{"formula": "Ga4NP2Sb(11-20)", "sg": "P3m1", "case": "7.6-Å-thick slab", "xc": "BLYP", "ionization energy [eV]": 4.54}
{"formula": "Ca2MgSe3(100)", "sg": "Immm", "case": "4.0-Å-thick slab", "xc": "r2SCAN+D3(BJ)-ATM", "ionization energy [eV]": 5.14}
{"formula": "Mn2CoO6", "case": "neutral vacant O site (next to 1 Co and 2 Mn) in a sheet, calculated in a cell of 27 atoms", "xc": "r²SCAN", "remark": "not the ground state; doubtful", "ionization energy [eV]": 7.48}
{"formula": "NaCrF6", "sg": "Fm-3m", "case": "(001) surface, 4.1 Å film", "xc": "HSE", "ionization energy [eV]": 10.06}
{"formula": "Ga3PSb2(11-20)", "sg": "P3m1", "case": "4.2-Å-thick slab", "xc": "GGA-PBEsol", "ionization energy [eV]": 5.07}
{"formula": "RhPoBr", "case": "neutral vacant Br site in a sheet, calculated in a cell of 36 atoms", "xc": "HISS", "ionization energy [eV]": 4.79}
{"formula": "KAgInCl6(100)", "sg": "C2", "case": "13.8-Å-thick slab", "xc": "HSE", "ionization energy [eV]": 6.79}
{"formula": "HgGa2Se2", "case": "film with its surfaces parallel to the (010) planes, ~9 Å thick ({11-20} of the parent hexagonal lattice)", "xc": "TASK", "ionization energy [eV]": 5.24}